First-principles data

## baddeleyite-type hafnium oxide, N-Zr pair (N_O–Zr_Hf), charge +2, spin 1/2, on the O site with 3 Hf at a mean 2.08 Å, about C1 symmetry, nucleus: O with 1 Zr at 2.07 Å and 2 Hf at 2.08 to 2.15 Å, 2.62 Å from the atom with the most spin
HSE results
¹⁷O principal hyperfine coupling constant (smallest in magnitude): -0.09 MHz
principal component of A(¹⁷O) with the second-largest magnitude: 0.33 MHz
¹⁷O A-tensor eigenvalue of largest magnitude: -15.4 MHz
core spin-polarisation contribution to A_iso(¹⁷O): 4.15 MHz